Calculated properties

Ta4Nb5Pd in P4/mmm by r2SCAN meta-GGA -> reflectance at a wavelength of 450 nm 49 %, reflectance at a wavelength of 550 nm 61 %, reflectance at a wavelength of 633 nm 66 %, reflectance at a wavelength of 650 nm 66 %
CaRh2Si in P6_3/mmc by r2SCAN meta-GGA -> reflectance at a wavelength of 450 nm 56 %, reflectance at a wavelength of 550 nm 62 %, reflectance at a wavelength of 633 nm 60 %, reflectance at a wavelength of 650 nm 60 %
Ca3LaIn2 in Pmc2_1 by r2SCAN meta-GGA -> reflectance at a wavelength of 450 nm 48 %, reflectance at a wavelength of 550 nm 54 %, reflectance at a wavelength of 633 nm 58 %, reflectance at a wavelength of 650 nm 58 %
LaZr4S8 in R-3m by r2SCAN meta-GGA -> reflectance at a wavelength of 450 nm 40 %, reflectance at a wavelength of 550 nm 25 %, reflectance at a wavelength of 633 nm 17 %, reflectance at a wavelength of 650 nm 16 %